DFT results

a 6-atom copper cluster supported on α-cristobalite SiO2(101) with Si-H groups at a coverage of 4.9 nm⁻² (lowest-energy geometry found, no chemical reaction with the support) was studied in rev-vdW-DF2 (remark: the same calculation in r2SCAN+rVV10 missed its lab check; rests on an intact structure that is metastable against reacting with the surface; the program warned about an electronic state), where its energy to detach one atom as an isolated adatom equals 2.75 eV.
Within GGA-PBEsol, a 5-atom W cluster on hydroxylated α-Al2O3(0001), with 15.3 bridging OH per nm² (lowest form found, unreacted with the surface) (remark: the same calculation in r2SCAN+rVV10 missed its lab check; may include a change of the surface itself; rests on an intact structure that is metastable against reacting with the surface) is found to have an energy to detach one atom as an isolated adatom of 6.31 eV.
Cu5 cluster adsorbed on the bare TiN(111) surface with Ti termination (lowest-energy geometry found, no chemical reaction with the support) was studied in r²SCAN+rVV10 (remark: this method missed its lab check; a larger cell may hold a lower, longer shape; the program warned about an electronic state; the slab's magnetism may be an artefact), where its energy to detach one atom as an isolated adatom equals 0.37 eV.